r2SCAN+rVV10 predicts that a surface Co atom (bonded to 7 Si, and to Si of the adsorbate; 0.4 Å below the adsorbate-free surface's top heavy atom) beside reacted SiMe2Cl2 (split into C2H6ClSi (on Co) and Cl (on Co and Si)) on clean Si-Co-Si trilayer-terminated CoSi<sub>2</sub>(111) (coverage 0.91 × 10¹⁴ cm⁻²) (remark: other products may be lower) has a shortest bond length Co-Si of 2.20 Å, a longest bond length Co-Si of 2.48 Å and a bond length Co-Si (to the adsorbate) of 2.39 Å.